Within PBEsol, Ru<sub>2</sub>Nb<sub>2</sub>TaN<sub>5</sub> (P3m1) is found to have a formation enthalpy of -0.4 eV/atom.
Within rev-vdW-DF2, YCaTeSe (R3m) is found to have a formation enthalpy of -1.7 eV/atom.
AgAlSe2 (P42/m) was studied in PBEsol, where its E − E(I-42d) equals 68.88 meV per atom.
InCu<sub>2</sub> (C2/c) (under biaxial strain of -1.2% in the (010) plane) was studied in CHGNet 0.3.0 (machine-learned potential), where its lowest zone-centre optic mode frequency (negative when imaginary) equals 33.60 cm-1.
Within PBEsol, Pb2MgCrO6 (I4/m) is found to have a density of 8.435 g/cm3, a ⟨d<sub>NN</sub>⟩ of 1.995 Å, an a-axis length of 5.409 Å, a c lattice constant of 7.897 Å and an avg. NN distance at the Pb site (12 neighbors) of 2.744 Å.
Sn<sub>4</sub>Mn (Fmmm) was studied in LDA+SOC, where its electronic density of states near the Fermi level (within about 0.4 eV) equals 0.681 states/eV per atom, its largest atomic spin magnetic moment equals 2.076 μ_B and its largest orbital moment magnitude on any atom equals 0.075 μ_B.
Mg<sub>2</sub>STe (R3m) was studied in r2SCAN, where its a-axis length equals 4.269 Å, its c lattice constant equals 21.11 Å, its density equals 3.115 g/cm3 and its ⟨d<sub>NN</sub>⟩ equals 2.539 Å.
Within HISS, AlNb<sub>2</sub>TiC<sub>2</sub> (P6<sub>3</sub>/mmc) is found to have an electronic density of states near the Fermi level (within about 0.4 eV) of 0.236 states/eV per atom.
InRh<sub>2</sub>Y<sub>2</sub> (Immm) was studied in optB86b-vdW, where its electronic density of states near the Fermi level (within about 0.2 eV) equals 0.626 states/eV per atom.
Within PBEsol+DMFT, In<sub>2</sub>Cu<sub>3</sub>Ni (P-3m1) (under biaxial strain of +1.2% in the (10-10) plane) is found to have a long-time d-shell moment in the paramagnet (maximum over sites) of 0.043 μ_B, a maximum instantaneous local moment of a d shell of 0.937 μ_B and a ratio of the quasiparticle effective mass to the band mass of 1.135.
Sn<sub>2</sub>Rh<sub>3</sub>Ca (P6mm) was studied in PBEsol, where its bulk modulus B equals 120 GPa.
Within LDA, Cs2PbSeSO8 (R3m) is found to have a cell volume per atom of 16 Å³/atom.
CuCo<sub>3</sub>N (Pm-3m) was studied in SOGGA11, where its bulk modulus B equals 205 GPa.
Within HSE06, Cd<sub>5</sub>ZnMgTe<sub>7</sub> (Cm) (under 4 GPa pressure) is found to have a theoretical energy band gap of 2.1 eV.
Within LDA, Al<sub>2</sub>Ga<sub>5</sub>InO<sub>12</sub> (P1) is found to have a conduction-band effective mass of 0.26 m₀.
Within PBEsol, Pt<sub>7</sub>PdSi<sub>4</sub> (I-42m) is found to have a cell volume per atom of 15 Å³/atom.
Ba2Bi2O2S3 (C2/m) (-2.25% biaxial strain in the (100) plane) was studied in PBEsol+D3(BJ), where its theoretical minimum direct energy gap equals 1.758 eV.
Within r2SCAN, AlCo<sub>3</sub>V<sub>2</sub> (P4/mmm) (remark: without LO-TO splitting) is found to have a highest optical phonon frequency at Γ of 350 cm-1.
TiIrPtAu (Pmmm) was studied in optB88-vdW, where its electronic density of states near the Fermi level (within about 0.2 eV) equals 0.407 states/eV per atom and its mean carrier speed at the Fermi energy equals 2.841 10⁵ m/s.
Ga<sub>2</sub>Pt<sub>3</sub>Sr (P6/mmm) was studied in PBEsol, where its (ρλ)_ab equals 36.91 10⁻¹⁶ Ω m², its ρλ product along [001] equals 7.178 10⁻¹⁶ Ω m², its Poisson's ratio (Voigt–Reuss–Hill average) equals 0.293, its polycrystalline longitudinal sound velocity equals 4.354 km/s, its S-wave velocity of the polycrystalline material equals 2.357 km/s and its Debye temperature derived from elastic moduli equals 298.5 K.
Within PBEsol, PbCu<sub>2</sub>MgTe<sub>4</sub> (I-42m) is found to have a formation enthalpy of -0.2 eV/atom.
Ag<sub>2</sub>SrS<sub>2</sub> (P-3m1) was studied in SevenNet-0 (machine-learned potential), where its formation enthalpy equals -0.9 eV/atom.
Na3Hg2In3Te8 (P-4) was studied in r2SCAN (remark: without LO-TO splitting), where its highest optical phonon frequency at Γ equals 181 cm-1.
Within vdW-DF2, K<sub>2</sub>NaI<sub>3</sub> (P-3m1) (remark: without LO-TO splitting) is found to have a highest optical phonon frequency at Γ of 138 cm-1.